DFT results

| formula | symmetry | case | method | remark | result | measured |
|---|---|---|---|---|---|---|
| hexagonal In1 Sn1 | P6₃/mmc | under biaxial strain of +1% in the (11-20) plane, other dimensions fixed | PBE+D3(BJ) | doubtful | density of states within about 0.2 eV of the Fermi level 0.567 states/eV per atom; mean Fermi velocity 10.59 10⁵ m/s | - |
| orthorhombic Ge2 Hf1 Ti1 | Cmmm | ε = +3% along [010], all other strain components zero | PBEsol | - | density of states within about 0.2 eV of the Fermi level 0.528 states/eV per atom | - |
| Hf2Ni | I4/mcm | - | PBEsol | - | density of states within about 0.2 eV of the Fermi level 0.976 states/eV per atom | - |
| rhombohedral Al1 Au1 Ni2 Sb2 | R3m | - | PBEsol | - | density of states within about 0.2 eV of the Fermi level 0.403 states/eV per atom | - |
| rhombohedral C5 Ti1 W3 Zr1 | R3m | under biaxial strain of +2.4% in the (0001) plane, other dimensions fixed | r2SCAN | - | density of states within about 0.2 eV of the Fermi level 0.404 states/eV per atom | - |
| hexagonal I1 Mo1 P1 | P-6m2 | - | RPBE | - | density of states within about 0.2 eV of the Fermi level 0.737 states/eV per atom; spin polarisation near the Fermi level 55.11 %; largest spin moment on one atom 1.267 μB | - |
| Zr2AgC | P63/mmc | +1% biaxial strain in the (0001) plane | PBE | - | density of states within about 0.2 eV of the Fermi level 0.880 states/eV per atom | - |
| 1T-PdS2 | P-3m1 | - | rev-vdW-DF2 | - | density of states within about 0.2 eV of the Fermi level 0.328 states/eV per atom; mean Fermi velocity 4.390 10⁵ m/s; Drude plasma energy (mean over directions) 3.416 eV; Drude plasma energy (in the basal plane) 3.543 eV; Drude plasma energy (along c) 3.145 eV; resistivity times mean free path, ρλ (mean over directions) 20.59 10⁻¹⁶ Ω m² | - |
| tetragonal C2 In2 Ti3 Zr3 | P-4m2 | (001)-plane biaxial strain: +0.75% | PBE | - | density of states within about 0.2 eV of the Fermi level 0.678 states/eV per atom; energy relative to the unstrained cell 1.307 meV/atom; mean in-plane stress, positive in tension 2.216 GPa | - |
| MoCo9 | P-6m2 | - | r2SCAN | - | density of states within about 0.2 eV of the Fermi level 0.842 states/eV per atom; spin polarisation near the Fermi level -54.45 %; largest spin moment on one atom 1.934 μB | - |
| monoclinic C3 Ge1 Pb3 Sn1 | Pm | (100)-plane biaxial strain: -2% | PBE | - | density of states within about 0.2 eV of the Fermi level 0.204 states/eV per atom; energy relative to the unstrained cell 7.998 meV/atom; mean in-plane stress, positive in tension -2.942 GPa | - |
| Au1 Ga1 S1 Se1 | - | freestanding sheet | PBEsol+D3(BJ) | - | density of states within about 0.2 eV of the Fermi level 0.584 states/eV per atom | - |
| orthorhombic C1 Co1 | Pnma | - | r2SCAN | - | density of states within about 0.2 eV of the Fermi level 0.667 states/eV per atom; spin polarisation near the Fermi level -38.85 %; largest spin moment on one atom 1.820 μB | - |
| trigonal Cl6 Hf1 Mo1 | P312 | external pressure of 3 GPa | vdW-DF-C09 | - | density of states within about 0.2 eV of the Fermi level 0.421 states/eV per atom; spin polarisation near the Fermi level -99.75 %; largest spin moment on one atom 1.505 μB | - |
| monoclinic C1 Mo2 N3 Nb2 | P2/m | - | WC | - | density of states within about 0.2 eV of the Fermi level 0.283 states/eV per atom | - |
| Pd3Fe | Pm-3m | on the lattice of Ni3Fe | AM05 | - | density of states within about 0.2 eV of the Fermi level 1.000 states/eV per atom; mean Fermi velocity 3.051 10⁵ m/s; spin polarisation near the Fermi level -52.78 %; largest spin moment on one atom 2.705 μB | unstrained Pd3Fe (Cu3Au type, Pm-3m): ordered moment 2.72 μB (for Fe, ordered state) |
| trigonal Ni1 Pt1 S2 | P-3m1 | - | RPBE | - | density of states within about 0.2 eV of the Fermi level 0.612 states/eV per atom; mean Fermi velocity 3.320 10⁵ m/s | - |
| cubic LaTiO₃ | Pm-3m | - | PBEsol | - | density of states within about 0.2 eV of the Fermi level 0.395 states/eV per atom | - |
| alpha-SnO | P4/nmm | under biaxial strain of -2.25% in the (001) plane, other dimensions fixed | LDA | - | density of states within about 0.2 eV of the Fermi level 0.066 states/eV per atom; energy relative to the unstrained cell 10.75 meV/atom; mean in-plane stress, positive in tension -4.515 GPa | - |
| TaNbS5 | I4mm | - | PBEsol | - | density of states within about 0.2 eV of the Fermi level 0.451 states/eV per atom | - |
| rhombohedral Ca1 La1 O6 Sn2 | R32 | - | LDA | - | density of states within about 0.2 eV of the Fermi level 0.111 states/eV per atom | - |
| hexagonal N2 Sc1 Ta1 | P6₃/mmc | sheared by +4.5% between the [0001] and [1-100] axes | PBEsol | - | density of states within about 0.2 eV of the Fermi level 0.019 states/eV per atom; energy relative to the unstrained cell 13.76 meV/atom; shear stress 9.248 GPa | - |
| rock-salt HfN | Fm-3m | uniaxial strain ε = -3% along [001] | PBE | - | density of states within about 0.2 eV of the Fermi level 0.295 states/eV per atom; mean Fermi velocity 10.91 10⁵ m/s; uniaxial stress, positive in tension -18.77 GPa | - |
| TaNbAsP | Imm2 | - | PBE | doubtful: the k-mesh, or the interpolation on it, may be too coarse | density of states within about 0.2 eV of the Fermi level 0.150 states/eV per atom | - |
| hexagonal Ru3 Si2 Y1 | P6/mmm | - | PW91 | - | density of states within about 0.2 eV of the Fermi level 0.916 states/eV per atom | - |
| orthorhombic Co1 La1 Mn1 | Imma | - | LAK | - | density of states within about 0.2 eV of the Fermi level 0.641 states/eV per atom; spin polarisation near the Fermi level -15.44 %; largest spin moment on one atom 3.407 μB | - |
| orthorhombic Ni1 Si2 Zr1 | Pmn2₁ | (100)-plane biaxial strain: +1.5% | r2SCAN | - | density of states within about 0.2 eV of the Fermi level 0.265 states/eV per atom | - |
| hexagonal B1 Cd1 Zn3 | P6/mmm | external pressure of 6 GPa | BLYP | doubtful | density of states within about 0.2 eV of the Fermi level 0.271 states/eV per atom | - |
| In2GaP2Bi | P3m1 | -1.5% biaxial strain in the (0001) plane, other dimensions held | r2SCAN | - | density of states within about 0.2 eV of the Fermi level 0.021 states/eV per atom | - |
| rhombohedral Mg1 Pt1 | R-3m | - | WC | - | density of states within about 0.2 eV of the Fermi level 0.439 states/eV per atom; mean Fermi velocity 8.061 10⁵ m/s | - |
| Nb3Sb | Pm-3n | +1.6% biaxial strain in the (001) plane, other dimensions held | PBEsol | doubtful | density of states within about 0.2 eV of the Fermi level 0.491 states/eV per atom | - |
| tetragonal Bi2 Sn1 Sr1 | I4/mmm | - | PBEsol | - | density of states within about 0.2 eV of the Fermi level 0.593 states/eV per atom | - |